DFT results

[a collision-limit estimate on ωB97M(2)//PBE0-D3(BJ)] the gas-phase reaction BiEt2 → BiEt + Et (remark: not checked against measurements): upper limit of log10 k∞ (k∞ in s⁻¹) at 200 °C = 1.9, upper limit of log10 k∞ (k∞ in s⁻¹) at 300 °C = 5.0, upper limit of log10 k∞ (k∞ in s⁻¹) at 400 °C = 7.1
[rev-vdW-DF2//r²SCAN+rVV10] BCl3 on F-terminated monoclinic HfO2(-111), 18.3 F per nm², adsorbed without dissociation, 0.76/nm² (remark: not checked against measurements; the surface is metastable, as it has a lower form): binding energy to the surface (negative if bound) = -0.32 eV
[HISS] a-InGaZnO4 (cooled at 3 K/ps) with interstitial O, at a site where it rests at charge 0 as a peroxide ion, with O bonded to Ga at 1.98 Å, In at 2.13 Å, and O bonded to Zn at 2.01 Å, In at 2.23 Å, Fermi level at the conduction band minimum, against ½O2 (remark: a learned potential made the glass; not checked against measurements, and a related check on crystals missed; one site in one model): E_form, charge state 0 = 1.19 eV, E_form, charge state -2 = -1.46 eV
[ωB97X-D3(BJ)] abstraction transition state of SiCl(CH3)3(g) + H(g) → Si(CH3)3(g) + HCl(g), doublet pathway: magnitude of ν_imag = 267 cm^-1, Si···H separation in the additional bonding contact between the reactants = 1.69 Å, Mayer bond order for the additional inter-reactant Si-H bond = 0.50, total Hirshfeld charge of the reactant 1 fragment = -0.03 e, total spin population on the atoms of the first reactant = 0.65
[PBEsol ΔSCF on r²SCAN+rVV10 geometries] amorphous SiO2 with 4.1 OH groups/nm², O atom (bonded to C and Al, and to Si of the surface) of intact adsorbed AlMe2(OiPr), surface coverage 0.69 nm⁻² (remark: not checked against measurements; one small patch, and a learned potential made the glass; the surface is metastable, as it has a lower form; at best metastable, as a reacted form is lower): O 1s core-level shift (CLS) referenced to the O with bonded neighbors C and Al in the free Me2Al(OiPr) molecule = 1.81 eV
[ωB97M-V/SMD//B3LYP-D4] the aqueous cleavage of the Ge-O bond of Ge(OH)3-OGeH3 (a cluster model of GeO2) by HF, 3 further explicit waters, etchant at 1 mol/L, associative path (remark: this method missed its lab check): gas-phase ΔEel part of the activation Gibbs energy at 25 °C = -33.2 kJ mol⁻¹, continuum solvation correction ΔΔG_solv to the free-energy barrier at 25 °C = 7.6 kJ mol⁻¹, zero-point correction to the Gibbs free energy barrier at 25 °C = 10.0 kJ mol⁻¹, ΔH_therm contribution to ΔG‡(25 °C) = -4.2 kJ mol⁻¹, entropic contribution (−TΔS‡) to the Gibbs free energy of activation at 25 °C = 63.0 kJ mol⁻¹
[r²SCAN-D4/SMD//B3LYP-D4 with no outer waters] the aqueous conversion of [CoF3(H2O)3] (octahedral, singlet) to [CoF3(H2O)3] (octahedral, quintet) (remark: not checked against measurements): standard-state Gibbs free energy change (25 °C) = -19.1 kJ mol⁻¹
[optB88-vdW//rev-vdW-DF2] overall reaction NbCl5(g) + (13/2) SiH2I2(g) = NbSi2(s) + (5/4) SiCl4(g) + (13/4) SiI4(g) + (13/2) H2(g) (remark: this method missed its lab check, putting depositions too far uphill): E_elec(products) − E_elec(reactants) = -1.84 eV, ΔG at 200 °C with each gas at 1 bar = -3.04 eV, ΔG at 300 °C with each gas at 1 bar = -3.24 eV, ΔG at 400 °C with each gas at 1 bar = -3.46 eV
[HSE06 on r²SCAN geometries] amorphous In-Ga-Zn oxide (In:Ga:Zn = 3:1:1), O atom (bonded to 3 In and 1 Ga at 2.05 to 2.55 Å), defect-free, quenched sample 2 (remark: such values missed their lab check; a learned potential made the glass): nuclear quadrupole coupling constant C_Q of ¹⁷O = -1.52 MHz
[LAK on r²SCAN geometries] amorphous Ga-Zn-O with Ga:Zn = 1:1, O atom (neighbours Ga at 1.85 Å (which has 4 O), Zn at 1.93 Å (3 O), Zn at 2.07 Å (4 O), Zn at 2.14 Å (4 O); 2.88 Å from the defect) at interstitial H (charge 0; as H on metal; nearest metals Zn at 1.7 Å, Zn at 1.9 Å, Ga at 3.1 Å, Zn at 3.4 Å and Ga at 3.6 Å) (remark: a learned potential made the glass; the structure isn't a minimum in HSE06; this form is never the stable one in HSE06): s-like net spin within the atom's PAW radius = 0.002 electrons, p-electron spin moment of the atom within its PAW sphere = 0.051 electrons
[ωB97M-V/C-PCM//B3LYP-D4] the aqueous cleavage of the Ge-Ge bond of Ge(GeH3)F2-GeH3 (a cluster model of germanium) by OH⁻, 3 further explicit waters, etchant at 1 mol/L, associative path (remark: this method missed its lab check; ωB97M-V's barriers for Ge and SiGe are far above those from measured etch rates): Gibbs free energy barrier at 25 °C (largest rise from the reactants or any preceding minimum) = 97.3 kJ mol⁻¹, log10 of the Eyring rate constant per bond (s⁻¹) at 25 °C and 1 M etchant = -4.3
[LDA on r²SCAN geometries] Pt3Ti (No. 221), superlattice intrinsic stacking fault on the (111) plane, fault vector 1/3[-1-12] (remark: the same calculation in r2SCAN missed its lab check): fault energy per unit area = -61.7 mJ/m²
[DFT (r2SCAN)] HZO (No. 7), vacancy-F pair (Vac_O–F_O), chemically ordered alloy, most stable configuration at every charge state (remark: not checked against measurements): Ω_rel at q = 0 = 0.0 Å³
[rev-vdW-DF2 on r²SCAN+rVV10 geometries] amorphous organosilicate dielectric (SiCOH) averaging 0.67 methyl groups per silicon atom (simulated as Si27C18O45H54), reaction Si-CH3 + HF → Si-F + CH4 of one molecule with one Si-CH3 bond, single typical site: bond length 1.84 Å, Si under attack with 3 O and 1 C neighbors, departing C with 3 H and 1 Si neighbors and angles to the bond of 110°, 111° and 111° (remark: barely checked against measurements; the glass is a bond-switching model; probably about 0.2 eV too low, to judge by coupled cluster on molecules): transition-state energy relative to the gas-phase molecule and pristine glass = 1.45 eV, activation energy Ea from the lowest-energy pre-reaction state at the bond = 1.85 eV
[PBE0-D3(BJ)/SMD//B3LYP-D4] aqueous cleavage of the Si-Cl bond of Si(OSiH3)(OH)2-Cl (a cluster model of SiO2 with leftover Cl) by water (helped by HF), with 3 extra explicit water molecules and 1 M etchant, via an associative route (remark: this method missed its lab check): G(reactant complex) − G(separated reactants) at 25 °C = 16.9 kJ mol⁻¹, Gibbs free energy of the first transition state (Si-O bond formation and H transfer) relative to the separated reactants at 25 °C = 50.4 kJ mol⁻¹, ΔG(INT) vs. separated reactants (adduct, 25 °C) = 31.5 kJ mol⁻¹, ΔG(separated reactants → TS2) for Si–Cl bond cleavage with transfer of hydrogen at 25 °C = 33.0 kJ mol⁻¹, ΔG of the product complex vs. separated reactants (25 °C) = -18.7 kJ mol⁻¹
[r²SCAN on r²SCAN+rVV10 geometries] a-SiN:H with 20 at.% H (Si44N62H26 model), one NH3 molecule, diffusion bottleneck of a single cell, in an Si6N6 ring, centered 0.63 Å from the closest atom of the guest-free glass, closest contact d(H–N) = 1.76 Å (remark: not checked against measurements; the glass is a bond-switching model; for the intact gas, which may also react with the glass): activation energy for permeation, from the gas phase to the top of the easiest path through the glass = 1.88 eV, energy barrier for diffusion along the easiest path through the glass (highest point minus lowest-energy site) = 2.45 eV
[r²SCAN+rVV10] one Re atom on free-standing graphene with a divacancy whose 4 rim atoms each carry one H, where it lands, in a periodic sheet of 74 atoms: WF, atom side = 4.26 eV
[RPBE//rev-vdW-DF2] Ru(C6H6)(chd) adsorbed on Al-terminated RuAl(100), chd: 1,3-cyclohexadiene (remark: the same calculation in rev-vdW-DF2 missed its lab check): ΔE_ads (negative for stable adsorption) = 0.21 eV, formation energy referenced to solid Ru and gas-phase CH4 and H2 = 15.54 eV
[r²SCAN on r²SCAN+rVV10 geometries] unsupported 6-cation-layer Hf0.5Zr0.5O2 (101) slab cleaved from the tetragonal P42/nmc phase, indexed on a 3.6 × 3.6 × 5.2 Å cell, Hf and Zr in alternate planes, bare, doped with 1 Ti for Hf per 45 Å² cell, dopants in the second cation layer (remark: the same calculation in r2SCAN+rVV10 missed its lab check): segregation energy relative to the slab center (negative = favorable) = -0.077 eV per Ti
[r²SCAN+rVV10] a free-standing (001) film of 6 cation layers cut from polar orthorhombic (Pca21) ZrO2, polar axis c, 1×2 cell, with 2 × (OH⁻ added on the positive face and H⁺ added on the negative face) per 53 Å² cell (remark: not checked against measurements): deviation of the cation interplanar spacing d_1,2 from its bulk value (planes indexed from the surface with positive polarization charge) = -4.4 %, deviation of the cation interplanar spacing d_2,3 from its bulk value (planes indexed from the surface with positive polarization charge) = -0.3 %, deviation of the cation interplanar spacing d_3,4 from its bulk value (planes indexed from the surface with positive polarization charge) = -0.6 %, deviation of the cation interplanar spacing d_4,5 from its bulk value (planes indexed from the surface with positive polarization charge) = 0.6 %, deviation of the cation interplanar spacing d_5,6 from its bulk value (planes indexed from the surface with positive polarization charge) = 1.1 %
[LC-ωPBE-D3(BJ)/SMD//B3LYP-D4] aqueous cleavage of the Si-C bond of SiF-CH2 at a corner of the cage Si4(CH2)6, whose other corners bear H (a cluster model of SiC) by HF2⁻, with 3 extra explicit water molecules and 1 M etchant, via an associative route (remark: this method missed its lab check): G(reactant complex) − G(separated reactants) at 25 °C = 31.2 kJ mol⁻¹, relative Gibbs energy of TS1 (Si-F formation, 25 °C, separated reactants taken as zero) = 111.0 kJ mol⁻¹, ΔG(INT) vs. separated reactants (adduct, 25 °C) = 107.7 kJ mol⁻¹, ΔG‡(TS2) with respect to the separated reactants for Si–C scission with H transfer at 25 °C = 177.6 kJ mol⁻¹, ΔG of the product complex vs. separated reactants (25 °C) = -30.8 kJ mol⁻¹
[DFT (r2SCAN)] the Ir vacancy on fcc Ir(331), ideal cut (remark: this method missed its lab check on pure metals' adatoms): migration energy along [-110] = 1.83 eV, defect formation energy plus migration barrier in the [-110] direction = 2.62 eV, migration barrier perpendicular to [-110] = 2.07 eV, activation energy Q for diffusion across the [-110] direction, including formation and migration = 2.86 eV
[hybrid DFT (HSE06)] V_O near the interfaces of a HfO2/SiO2 bilayer on Si(001), 0.9 Å into amorphous SiO2 from interface 4, the lower (001) face of Si against SiO2, site bonded to 2 Si (remark: one site in one model; not converged with the cell's size; this method missed its lab check): Hubbard U of the defect level, U_eff, with q = +1 as the middle charge state = -1.17 eV
[DFT (PBEsol)] PdY (No. 63), DFT-r2SCAN optimised structure, a0 < c0 < b0: Sharvin conductance per unit area through the (111) plane = 0.667 ×10¹⁵ S/m²
[harmonic transition-state theory on r²SCAN+rVV10//rev-vdW-DF2] the reaction TiBr2* + H* → TiBr* + HBr* on Al-terminated Al3Ti(110) (remark: the same calculation in rev-vdW-DF2 missed its lab check on barriers; the program warned about an electronic state): log10(k_rev/s⁻¹) at 300 °C, per site at unit coverages = 11.3
[ωB97M-V/SMD//B3LYP-D4] water-induced Ti–O bond scission in aqueous Ti(OH)3-OTi(OH)3 (a molecular model of TiO2), hydrolysis pathway, in pure water, 3 extra water molecules treated explicitly (remark: this method missed its lab check; the change with temperature is unreliable; the metal has fewer neighbors than in many solids, so may react far more easily than its film; the metal may hold too few waters; ωB97M-V's barriers on metals are below measured ones; forms with a further bridge, which can be much lower, were left out): Gibbs free energy barrier at 80 °C (largest rise from the reactants or any preceding minimum) = 56.9 kJ mol⁻¹, per-bond log10 TST rate (rate in s⁻¹) in water alone at T = 80 °C = 4.4, Gibbs free energy barrier at 160 °C (largest rise from the reactants or any preceding minimum) = 72.4 kJ mol⁻¹, per-bond log10 TST rate (rate in s⁻¹) in water alone at T = 160 °C = 4.2
[PBEsol ΔSCF on HSE06 geometries] o-Hf0.5Zr0.5O2(100) on a-SiO2, Zr atom (bonded to 6 O at 2.04 to 2.25 Å; 2.3 Å from the defect's centre; 1.0 Å into the orthorhombic Hf0.5Zr0.5O2 from the interface) at an O vacancy (charge -1; spin moment 1 μB; 0.3 Å into the orthorhombic Hf0.5Zr0.5O2 from the interface) in a stack (remark: atoms' shifts narrowly missed their lab check; one small model of the interface; the alloy is an ordered stand-in; includes a move of the unpaired electrons, which photoemission may not show): final-state contribution to the Zr 3d core-level shift relative to the same atom without the defect = -0.80 eV
[LC-ωPBE-D3(BJ)/SMD//B3LYP-D4 with no outer waters] aqueous conversion of [Co(C2H3O3)(H2O)4]⁺ (octahedral, quartet, ligand bound by 1 alcohol OH and 1 carboxyl O, protonated at coordinated alcohol O) to [Co(C2H3O3)(H2O)3]⁺ (trigonal bipyramidal, quartet, ligand bound by 1 alcohol OH and 1 carboxyl O, protonated at coordinated alcohol O), balanced by liquid water; ligand, in any protonation state: glycolate (remark: not checked against measurements): standard-state Gibbs free energy change (25 °C) = 11.3 kJ mol⁻¹
[HSE06+rVV10 on r²SCAN+rVV10 geometries] one ruthenium atom on an unsupported, defect-free monolayer of 1H-MoSe2 (remark: the same calculation in r2SCAN+rVV10 missed its lab check; a lower state that displaces an atom of the sheet isn't counted): maximum binding energy over all sites, relative to the free atom (positive = bound) = 2.18 eV
[rev-vdW-DF2] CNH2_ads → CNH_ads + H_ads on silicon-terminated NiSi2(111): nitrogen-hydrogen distance in the activated complex (bond being broken) = 1.40 Å, imaginary frequency of the transition state (magnitude, rigid slab) = 1352 cm^-1, Q_ads^TS (Bader, net) = -0.86 e, ΔZPE‡ (forward) = -0.18 eV
[DFT (r2SCAN)] alpha-aluminum fluoride, Ta-on-Al substitution: shortest Ta–F bond length, q = +1 = 1.95 Å, Ta off-site displacement, q = +1 = 0.01 Å, shortest Ta–F bond length, q = 0 = 2.04 Å, Ta off-site displacement, q = 0 = 0.00 Å, shortest Ta–F bond length, q = -1 = 1.92 Å, Ta off-site displacement, q = -1 = 0.58 Å
[HSE06 on r²SCAN+rVV10 geometries] polar orthorhombic (Pca21) ZrO2 with uncompensated vacancies on 4.69% of the O sites, stress-free, Zr32O61 cell, uniform polarization reversal through the tetragonal structure (remark: not checked against measurements): ΔEsw (switching barrier) = 40.3 meV per formula unit